* cubic La1 Pt1 in Pm-3m, no. 221, (110) surface: r2SCAN+rVV10 surface energy per unit area 0.97 J/m2
* trigonal Lu1 Te2 Tl1 in P-3m1, no. 164, (0001) surface: r2SCAN+rVV10 surface energy per unit area 0.29 J/m2
* cubic Ba4 Bi3 in I-43d, no. 220, (100) surface, another termination: DFT (PBE) surface energy per unit area 0.47 J/m2
* baddeleyite-type tantalum oxynitride, (11-1) surface: DFT (r2SCAN) surface energy per unit area 1.44 J/m2
* tetragonal Ca4 La1 O5 in I4/m, no. 87, (001) surface: DFT (r2SCAN) surface energy per unit area 0.62 J/m2
* hexagonal B2 Os3 Y1 in P6/mmm, no. 191, (10-10) surface: DFT (PBE) surface energy per unit area 2.37 J/m2
* tetragonal P5 Se3 Zr4 in P4mm, no. 99, (001) surface: r2SCAN+rVV10 surface energy per unit area 0.42 J/m2
* orthorhombic Al1 Ge1 Sc1 in Cmcm, no. 63, (130) surface: DFT (r2SCAN) surface energy per unit area 0.95 J/m2
* tetragonal Bi2 Th1 in P4/nmm, no. 129, (001) surface: r2SCAN+rVV10 surface energy per unit area 0.76 J/m2
* Cs2ZrB6O12 in R-3, (0001) surface: r2SCAN+rVV10 surface energy per unit area 0.26 J/m2
* tetragonal La1 Pt1 Si3 in I4mm, no. 107, (112) surface: DFT (r2SCAN) surface energy per unit area 1.16 J/m2
* tetragonal As3 K1 Na1 Ru3 in P4mm, no. 99, (001) surface: r2SCAN+rVV10 surface energy per unit area 0.23 J/m2
* hexagonal Be3 La2 Si1 in P6/mmm, no. 191, (11-20) surface: DFT (r2SCAN) surface energy per unit area 1.33 J/m2
* cubic Au1 Ga1 In1 in F-43m, no. 216, (331) surface: r2SCAN+rVV10 surface energy per unit area 0.90 J/m2
* Ba2CuO2Br in R-3m, (10-17) surface: r2SCAN+rVV10 surface energy per unit area 0.55 J/m2
* trigonal Hf1 I6 K2 in P-3, no. 147, (10-12) surface: rev-vdW-DF2 (remark: perhaps lowered by a distortion) surface energy per unit area 0.12 J/m2
* cubic Ba2 Rh1 in Fm-3m, no. 225, (331) surface: r2SCAN+rVV10 surface energy per unit area 0.53 J/m2
* monoclinic Cu2 Ge1 I4 in C2/m, no. 12, (100) surface: optB86b-vdW surface energy per unit area 0.25 J/m2
* tetragonal Sb1 Th1 Zr3 in I4/mmm, no. 139, (001) surface: r2SCAN+rVV10 surface energy per unit area 1.34 J/m2
* YZrAs in P4/nmm, (001) surface: DFT (PBE) surface energy per unit area 0.97 J/m2
* trigonal Li2 N2 Th1 in P-3m1, no. 164, (0001) surface: r2SCAN+rVV10 surface energy per unit area 0.94 J/m2
* trigonal Ac1 Ge1 In1 in P3m1, no. 156, (11-22) surface: DFT (r2SCAN) surface energy per unit area 0.79 J/m2
* trigonal Cs1 Li3 Pt6 in P-31m, no. 162, (0001) surface: DFT (PBE) surface energy per unit area 0.30 J/m2
* hexagonal Ba1 Bi1 Cu1 in P63/mmc, no. 194, (10-10) surface: DFT (r2SCAN) surface energy per unit area 0.58 J/m2
* rhombohedral Ba4 Cd2 H2 Pd11 in R-3m, no. 166, (0001) surface: DFT (r2SCAN) surface energy per unit area 0.34 J/m2
* hexagonal Al1 Ni2 Zr1 in P63/mmc, no. 194, (10-13) surface, spin-paired calculation: DFT (r2SCAN) surface energy per unit area 2.08 J/m2
* hexagonal Al1 Ba1 Ge1 in P-6m2, no. 187, (10-12) surface: DFT (PBE) surface energy per unit area 0.70 J/m2
* triclinic Mg1 Mo1 O3 in P-1, no. 2, (121) surface: DFT (r2SCAN) surface energy per unit area 1.42 J/m2
* AuInCl6 in C2, (001) surface: r2SCAN+rVV10 surface energy per unit area 0.10 J/m2
* cubic La1 Ni4 Sr1 in F-43m, no. 216, (100) surface, spin-paired calculation: r2SCAN+rVV10 surface energy per unit area 1.10 J/m2
* cubic Cd1 N1 Ni3 in Pm-3m, no. 221, (100) surface, spin-paired calculation: r2SCAN+rVV10 surface energy per unit area 1.77 J/m2
* TiTc4OsN2 in P-6m2, (10-12) surface: DFT (r2SCAN) surface energy per unit area 2.96 J/m2